Computed values

Crystal & Symmetry & Theory & Result & expt. \\
\hline
ZnTe & P6₄22, hexagonal & r2SCAN+rVV10 & calculated density 6.29 g/cc; E_compound − E_competing phases 141 meV per atom; cohesive energy (E_coh) 2.49 eV per atom & ZnTe (F-43m): density = 5.72 g/cm³, cohesive energy = 2.25 eV per atom (298 K) \\
CaMgPb₂ & Fm-3m, cubic & GGA-PBEsol & calculated density 7.37 g/cc; DOS(EF) 0.42 per eV per atom & - \\
2H-NaTaS₂ & - & r²SCAN & calculated density 6.33 g/cc; cohesive energy (E_coh) 5.10 eV per atom & - \\
Li₃Fe₂O₅ & Immm, orthorhombic & r²SCAN & calculated density 4.21 g/cc; cohesive energy (E_coh) 4.68 eV per atom; DOS(EF) 0.11 per eV per atom & - \\
Ho2O2Te & I4/mmm & r²SCAN & calculated density 8.68 g/cc; E_compound − E_competing phases -115 meV per atom & - \\
alpha-ZnCl₂ & - & r2SCAN+D4 & calculated density 3.06 g/cc; E_compound − E_competing phases -694 meV per atom & density = 2.91 g/cm³ (α) \\
face-centered cubic Pb & - & r2SCAN+rVV10 & calculated density 11.30 g/cc; cohesive energy (E_coh) 3.10 eV per atom; DOS(EF) 0.48 per eV per atom & density = 11.35 g/cm³ (rolled), cohesive energy = 2.04 eV per atom (0 K) \\
BeP₂O₆ & C2, monoclinic & r2SCAN+rVV10 & calculated density 2.22 g/cc; E_compound − E_competing phases 43 meV per atom; cohesive energy (E_coh) 5.61 eV per atom & - \\
Sn₄O(PO₄)₂ & I4₁/a, tetragonal & r2SCAN+rVV10 & calculated density 3.94 g/cc; cohesive energy (E_coh) 4.95 eV per atom & - \\
ThV₂O₆(SeO₃) & Pbcm, orthorhombic & r²SCAN & calculated density 5.18 g/cc; E_compound − E_competing phases 6 meV per atom; cohesive energy (E_coh) 5.86 eV per atom & - \\
Na₂Te₅ & P-1, triclinic & r2SCAN+rVV10 & calculated density 5.02 g/cc; E_compound − E_competing phases 66 meV per atom; cohesive energy (E_coh) 2.57 eV per atom & - \\
PdBr₂ & Pnnm, orthorhombic & r2SCAN+rVV10 & calculated density 5.42 g/cc; E_compound − E_competing phases 34 meV per atom; cohesive energy (E_coh) 2.84 eV per atom & PdBr2 (P21/c): density = 5.17 g/cm³ (289 K), cohesive energy = 2.47 eV per atom (heats of formation) \\
Li₃Pb₄ & P4/mmm, tetragonal & r²SCAN & calculated density 8.43 g/cc; cohesive energy (E_coh) 2.52 eV per atom; DOS(EF) 0.44 per eV per atom & - \\
Li₃CoF₅ & P2₁, monoclinic & r2SCAN+U & calculated density 3.49 g/cc & - \\
TaO₂ & I4₁/amd, tetragonal & r2SCAN+rVV10 & calculated density 10.14 g/cc; E_compound − E_competing phases 112 meV per atom; cohesive energy (E_coh) 7.50 eV per atom; DOS(EF) 0.21 per eV per atom & TaO2 (P42/mnm): density = 9950 kg/m³ \\
CaLa₃P₂Se₂ & R-3m, rhombohedral & r²SCAN & calculated density 5.08 g/cc; E_compound − E_competing phases 5 meV per atom; cohesive energy (E_coh) 5.32 eV per atom; DOS(EF) 0.18 per eV per atom & - \\
ordered AuIn₀.₅Ga₀.₅S₂ & P2/m, monoclinic & r²SCAN & calculated density 6.64 g/cc; E_compound − E_competing phases 44 meV per atom & - \\
ordered Sn₀.₅Ge₀.₅F₂ & P2₁, monoclinic & optB86b-vdW & calculated density 4.47 g/cc; E_compound − E_competing phases 0 meV per atom & - \\
LuHf₂Rh₂Sb₃ & Imm2, orthorhombic & r²SCAN & calculated density 10.17 g/cc; E_compound − E_competing phases 133 meV per atom; cohesive energy (E_coh) 5.41 eV per atom & - \\
Fe2Be & I4/mmm & r²SCAN & calculated density 6.45 g/cc; E_compound − E_competing phases 117 meV per atom; cohesive energy (E_coh) 4.38 eV per atom; DOS(EF) 0.61 per eV per atom & - \\
CaMgCd₄ & P6/mmm, hexagonal & r²SCAN & calculated density 5.99 g/cc; E_compound − E_competing phases 21 meV per atom; cohesive energy (E_coh) 1.58 eV per atom; DOS(EF) 0.38 per eV per atom & - \\
Li₆Tl₂Si & Cmmm, orthorhombic & r²SCAN & calculated density 4.60 g/cc; cohesive energy (E_coh) 2.22 eV per atom; DOS(EF) 0.358 per eV per atom & - \\
Ra₅Ge₃ & I4/mcm, tetragonal & r²SCAN & calculated density 6.71 g/cc; E_compound − E_competing phases 22 meV per atom; cohesive energy (E_coh) 2.84 eV per atom; DOS(EF) 0.33 per eV per atom & - \\
Na₅Ir₂(HF₂)F₁₀ & C2, monoclinic & GGA-PBEsol & calculated density 4.52 g/cc & - \\